Simulation summary

TiBa6O8 (space group Fm-3m, cubic) by DFT (PBEsol) -> reciprocal of the direction-averaged inverse hole effective mass 0.985 mₑ, shear modulus (VRH average) 43.00 GPa, polycrystalline Young's modulus (Hill) 110.3 GPa, C11 148.0 GPa, C12 52.87 GPa
In4AlP2Sb3 (space group R3m) by PET-OMAD-S (machine-learned potential) -> bulk elastic modulus 50 GPa
Ag2Pt3 (space group P-3m1, trigonal) by hybrid DFT (HSE06) -> formation energy per atom -0.04 eV per atom
Cu2AuLa3 (space group P4/mmm, tetragonal) by DFT (PBEsol) -> formation energy per atom -0.30 eV per atom
zinc zirconate (space group R-3, rhombohedral) by SevenNet-0 (machine-learned potential) (remark: without LO-TO splitting) -> ω_max(Γ) 625 cm-1
BaMgC2O6 (space group R-3) by DFT (r2SCAN) -> static relative permittivity 10.4
Sb2InGaS6 (space group R3) by WC -> electron effective mass m* 1.15 mₑ
Y2S2Se (space group Immm, orthorhombic), cell parameters taken from Sc2S2Se by hybrid DFT (HSE06) -> theoretical band gap 1.95 eV
CdCuAgSiTe4 (space group I-4, tetragonal) by HSEsol -> theoretical smallest direct gap 1.179 eV
ordered SrRu2GeAs0.5P0.5 (space group Amm2, orthorhombic) by HSEsol+SOC -> V/N 18.1 Å3/atom
LaInO3 (space group P63/mmc), at 16 GPa by hybrid DFT (HSE06) -> theoretical smallest direct gap 4.514 eV
NaYW2O8 (space group I-4), on the lattice of NaBiW2O8 by hybrid DFT (HSE06) -> theoretical band gap 5.46 eV
Mg3GeO (space group Imma, orthorhombic) by DFT-LDA -> V/N 14.8 Å3/atom
AuRhLa2C (space group P4/mmm, tetragonal) by DFT (r2SCAN) -> unit cell dimension a 5.356 Å, unit-cell parameter c 3.873 Å, density 8.815 g/cc, avg. NN distance rNN 2.507 Å
ordered Mg0.5Cd0.5S0.25Te0.75 (space group Cm, monoclinic), under an applied pressure of 1 GPa by hybrid DFT (HSE06) -> theoretical smallest direct gap 2.115 eV
Au3CuY2Mg2 (space group I4mm, tetragonal) by DFT (r2SCAN) -> lowest optical phonon frequency at Γ (imaginary shown as negative) 39.36 cm-1
InAl3Sb4 (space group R3m), on the lattice of GaAl3Sb4 by DFT (PBEsol) -> lowest optical phonon frequency at Γ (imaginary shown as negative) 28.56 cm-1
TaMo2TiSi4 (space group Pmm2, orthorhombic), uniaxial strain ε = +1.5% along [010] by DFT (PBEsol) (remark: without LO-TO splitting) -> ω_max(Γ) 411 cm-1
NbTl2KSe4 (space group I-42m, tetragonal) by DFT (r2SCAN) -> reciprocal of the direction-averaged inverse hole effective mass 0.552 mₑ
ordered Mg0.75Hg0.25Se0.5Te0.5 (space group P3m1, trigonal) by PBEsol+SOC -> theoretical smallest direct gap 0.326 eV
MgCdHgSe3 (space group Cm) by DFT (PBEsol) -> reciprocal of the direction-averaged inverse hole effective mass 0.190 mₑ, shear modulus (VRH average) 14.71 GPa, polycrystalline Young's modulus (Hill) 40.18 GPa, isotropic Poisson ratio (VRH) 0.366, vL (polycrystal) 3.476 km/s
Ca5NbO6 (space group C2/m), +2.4% uniaxial strain along [100] by PET-OMat-S (machine-learned potential) -> V/N 13.8 Å3/atom
Mg2B (space group P-3m1) by DFT (PBEsol) -> lowest optical phonon frequency at Γ (imaginary shown as negative) 76.23 cm-1, ab-plane electron-phonon resistivity at 300 K 5.226 μΩ·cm, c-axis resistivity due to electron-phonon scattering at 300 K 9.229 μΩ·cm, electron-phonon mass enhancement parameter λ 0.259, electron mean free path at 300 K 20.94 nm
RuZnCaSi2 (space group I-4m2, tetragonal) by MACE-MPA-0 (machine-learned potential) (remark: without LO-TO splitting) -> ω_max(Γ) 356 cm-1